Computed values

At the CCSD(T)//PBE0-D3(BJ) level, the gas-phase reaction WO2(OtBu)2 → WO2(OtBu) + OtBu (remark: not checked against measurements) shows a bond dissociation enthalpy at 298 K of 465.8 kJ/mol.

At the r²SCAN-D4//ωB97X-D3(BJ) level, gaseous WI (name: tungsten monoiodide) (remark: not checked against measurements; includes a large, rough spin-orbit shift; a ground state's spin is unsure; probably a little low, as the bonds to iodine come out too short) shows an anion vertical detachment energy of 1.44 eV.

At the LAK + Landauer transport level, the Σ49 (853)[-111] symmetric tilt grain boundary in bcc W (remark: the same calculation in r2SCAN missed its lab check) shows a specific resistance of 1.46 fΩ m², a mean electron reflection probability of 51.5 % and a Landauer conductance per area of 0.3530 ×10¹⁵ S/m².

At the rev-vdW-DF2 level, surface-bound SiCH3 on PtSi (011) in the b < a < c axis setting, Si-terminated shows a net Bader charge on the adsorbate of 0.70 e, a work function change on adsorption (one adsorbate per 1.58 nm²) of -0.33 eV and a highest harmonic wavenumber of the adsorbate of 3021 cm-1.

According to r²SCAN+rVV10, one Ar atom on free-standing graphene with a six-atom hole (one ring) (remark: r2SCAN+rVV10 missed its lab check on the few such cases measured) has an energy relative to the free gas (at the transition state for passing through) of 0.37 eV, an adsorption energy (in its physisorption well, negative if bound) of -0.115 eV and a barrier to pass through the sheet from its physisorption well of 0.48 eV.

According to DFT-LDA, h-BN-like bulk AlN (layers kept flat) with 12.5% of the cations replaced by Be and 4.17% of the N atoms removed for charge compensation (zero external stress, random alloy modelled by one Al42Be6N46 SQS) (remark: not checked against measurements) has an energy relative to the wurtzite phase of 171.3 meV per formula unit.

At the DFT (r2SCAN) level, a Ga atom (bonded to 4 O; 2.43 Å from the defect) at interstitial H (charge +1; as a hydroxyl; nearest metals Zn at 2.4 Å, Ga at 2.4 Å, In at 2.7 Å, Zn at 3.1 Å and In at 3.1 Å) in amorphous In-Ga-Zn-O (In:Ga:Zn = 1:3:2) (remark: such values missed their lab check; a learned potential made the glass) shows a quadrupole coupling C_Q of ⁷¹Ga of -15.5 MHz and a field-gradient asymmetry η of 0.40.

According to DFT (r2SCAN), R3m InGaZnO4 with Sb substituted for 6.25% of the Ga atoms (7.7×10²⁰ cm⁻³) (gallium and zinc occupying different crystal layers, neutral dopant superlattice, r2SCAN cell parameters of the undoped host, SOC excluded) (remark: not checked against measurements) has a band velocity relative to the undoped band's (corrected for the array's band folding, conduction band, at the level that one electron per dopant would reach) of 0.90, a spectral weight kept by the unfolded band (conduction band, at the level that one electron per dopant would reach) of 76 %, a share of the band on Sb (conduction band, at the level that one electron per dopant would reach) of 4.0 % and a share of the band on the replaced atom before doping (conduction band, at the level that one electron per dopant would reach) of 1.0 %.

According to r²SCAN-D4//ωB97X-D3(BJ), the gas-phase dissociative electron attachment e⁻ + Et2O → CH3CH2OCH2CH2⁻ (as loosely held pieces) + H (parent molecule: diethyl ether) (remark: not checked against measurements) has a thermochemical threshold energy at 0 K of 3.11 eV.

According to PBE0-D3(BJ) on r²SCAN+rVV10 geometries, the reaction B-N + H2 → B-H + H-N of one molecule with one B-N bond in amorphous SiBCN with 8% H (modelled as Si28B24N54C8H10) (at one 1.55 Å bond picked for a low transition state, with the attacked B bonded to 3 N, and the leaving N to 2 B and 1 Si at angles of 105° and 118° to the bond) (remark: the glass is a bond-switching model; this glass's gap and easiest reactions may be those of defects) has a theoretical gap of the cell at Γ (before the molecule comes) of 4.30 eV, a theoretical gap of the cell at Γ (with the molecule beside it, before it reacts) of 4.29 eV, a theoretical gap of the cell at Γ (at the transition state) of 4.32 eV and a theoretical gap of the cell at Γ (in the product) of 4.41 eV.

According to ωB97M-V//ωB97X-D3(BJ), the IrH(PF3)⁺ + PF3 + 2e⁻ channel in electron ionization of gas-phase IrH(PF3)2 (remark: not checked against measurements) has a thermochemical threshold energy at 0 K of 9.78 eV.

At the r²SCAN with semicore states level, an O atom (bonded to 1 In, 1 Ga and 1 Zn at 1.81 to 2.08 Å) in amorphous InGaZnO4 (defect-free, quenched sample 6) (remark: such values missed their lab check; a learned potential made the glass) shows a quadrupole coupling C_Q of ¹⁷O of -3.15 MHz.